DFT results

LAK with a full core hole on r2SCAN geometries predicts that an O atom (of a hydroxyl; neighbours Ga at 1.85 Å (which has 4 O), Zn at 2.00 Å (4 O), Zn at 2.32 Å (5 O); H at 1.002 Å; 1.0 Å from the defect) at interstitial H (charge +1; as a hydroxyl; nearest metals Zn at 2.2 Å, Ga at 2.5 Å, Zn at 2.5 Å, Zn at 2.9 Å and Ga at 3.0 Å) in amorphous Ga-Zn oxide (Ga:Zn = 1:2) (1 eV broadening, energy scale calibrated to ZnO's measured peak) (remark: such values missed their lab check; a learned potential made the glass) has an onset of the O K-edge absorption (where the cross-section reaches 0.25 Mb) of 533.93 eV, a centroid of the O K-edge absorption (over 528 to 548 eV) of 539.92 eV, a peak energy of the O K-edge absorption (1st of 2 peaks) of 539.1 eV and a peak energy of the O K-edge absorption (2nd of 2 peaks) of 544.4 eV.

r2SCAN+rVV10 gives the etch reaction MgCl2(s) + Htfac(g) → MgCl(tfac)(g) + HCl(g) (tfac = trifluoroacetylacetonate) of bulk solid phase of MgCl2 (space group R-3m) an overall reaction energy per atom removed of 2.05 eV.